Computed values

Within PET-OMat-S (machine-learned potential), cubic HfGa7 (Fm-3m) is found to have a C11 of 92.64 GPa, a C12 of 100.0 GPa and a C44 of 7.07 GPa.

Within GGA-PBEsol, hexagonal InAlO3 (P63/mmc) is found to have a G_H of 91.25 GPa, a Hill-averaged Young's modulus of 237.1 GPa, a C11 of 298.6 GPa, a C12 of 151.7 GPa and a C13 of 138.7 GPa.

Within LDA, PdNi (R-3m) is found to have a net spin moment of 0.5 μB/atom.

monoclinic KNaIn2I2Br2 (P2/m) was studied in TASK, where its calculated bandgap equals 4.1 eV.

Within r²SCAN, Pd2CuSn4 (R-3m) (+1.6% biaxial strain in the (10-10) plane, other dimensions held) (remark: without LO-TO splitting) is found to have an ω_max(Γ) of 193 cm^-1.

hexagonal CsIrTe2 (P63/mmc) was studied in PET-MAD-S 1.6 (machine-learned potential), where its ΔH_f equals -0.6 eV atom⁻¹.

KYTe2 (R-3m) was studied in r2SCAN+rVV10, where its mean atomic volume equals 35 Å^3/atom.

Y2AgGa (Amm2) was studied in GGA-PBEsol, where its frequency of the lowest Γ-point optical mode (negative values denote imaginary frequencies) equals 94.95 cm^-1.

As measured, unstrained AlSb (F-43m) has a thermal conductivity of 0.57 W/(cm K), or 57 W/(m K) (300 K, lattice part). As measured, unstrained AlSb (cubic, F-43m) has a thermal conductivity of 0.57 W/(cm K) (300 K). As measured, unstrained AlSb (zincblende, F-43m) has a thermal conductivity of 0.56 W/(cm K) (300 K). Within r²SCAN, zinc-blende aluminium antimonide (uniaxially strained by -2% along [111]) is found to have a frequency of the lowest Γ-point optical mode (negative values denote imaginary frequencies) of 317.9 cm^-1, a lattice thermal conductivity at room temperature, averaged over x, y and z of 58.67 W/m-K, an in-plane (⊥ c) lattice thermal conductivity at room temperature of 59.15 W/m-K, a c-axis lattice thermal conductivity at room temperature of 57.71 W/m-K and a lattice thermal conductivity (κ_xx + κ_yy + κ_zz)/3 at room temperature with one isotope per element of 61.35 W/m-K.

Within optB88-vdW, tetragonal Zr5Co (P4/mmm) (under +1.5% shear between [100] and [001]) is found to have a density of electronic states g(E) within roughly 0.2 eV on either side of the Fermi level of 1.143 states/eV per atom.

Within GGA-PBEsol, tetragonal Sc2RuPt (P4/mmm) (remark: without LO-TO splitting) is found to have an ω_max(Γ) of 335 cm^-1.

cubic WZn7 (Fm-3m) was studied in GGA-PBEsol (remark: without LO-TO splitting), where its ω_max(Γ) equals 232 cm^-1.

orthorhombic MgSn3O4 (Amm2) was studied in LDA, where its hole effective mass m_h* harmonically averaged over directions equals 0.824 m_0.

orthorhombic ordered AgBr0.5Cl0.5 (Cmmm) was studied in GGA-PBEsol (remark: without LO-TO splitting), where its ω_max(Γ) equals 206 cm^-1.

Within r²SCAN, orthorhombic Ga2Al3P3As2 (Imm2) (using the Ga2Al3P3Sb2 cell parameters) is found to have an avg. NN distance r_NN of 2.464 Å and an average distance from the As site to its 4 nearest neighbors of 2.524 Å.

orthorhombic Pt5Ag3 (Cmmm) was studied in GGA-PBEsol (remark: without LO-TO splitting), where its ω_max(Γ) equals 206 cm^-1.

Within r²SCAN, triclinic SnPbCl4 (P-1) (remark: without LO-TO splitting) is found to have an ω_max(Γ) of 222 cm^-1.

Within r²SCAN, rhombohedral Cd2HfSnO6 (R3) (+3% (0001) biaxial strain) is found to have an a of 5.701 Å, a unit-cell parameter c of 13.76 Å, a calculated density of 7.951 g cm⁻³, an avg. NN distance r_NN of 2.116 Å, a d_min(Cd–first shell) of 2.258 Å and a distance from cadmium to the furthest atom in its first coordination sphere of 2.266 Å.

La2Ru2GeSi (P4mm) (at 4 GPa) was studied in HSE, where its mean atomic volume equals 21 Å^3/atom.

monoclinic AgHTe (P21/m) was studied in r²SCAN, where its bulk elastic modulus equals 18 GPa.

Within rVV10, tetragonal HgSnS2 (P4/mmm) is found to have a density of electronic states g(E) within roughly 0.4 eV on either side of the Fermi level of 0.245 states/eV per atom, a G_H of 23.24 GPa, a Hill-averaged Young's modulus of 61.75 GPa, an ω_max(Γ) of the simulation cell of 213.0 cm^-1 and a Hill-averaged Poisson ratio of 0.329.

rhombohedral HfSeH2 (R3m) was studied in vdW-DF-cx, where its bulk elastic modulus equals 118 GPa.

Within GGA-PBEsol, tetragonal ZrIrCuZn (I-4m2) is found to have a ΔH_f of -0.4 eV atom⁻¹.

hexagonal LaPt2Zn3 (P6/mmm) was studied in r2SCAN+D3(BJ), where its density of electronic states g(E) within roughly 0.2 eV on either side of the Fermi level equals 0.412 states/eV per atom.